Computed values

DD-RSH-CAM gives C4O2S4 [P21/c] a calculated excess of the least direct gap over the band gap by DD-RSH-CAM of 0.02 eV. DD-RSH-CAM with spin-orbit coupling gives CaBiO2Cl [P21/m] a calculated excess of the least direct gap over the band gap by DD-RSH-CAM of 0.44 eV.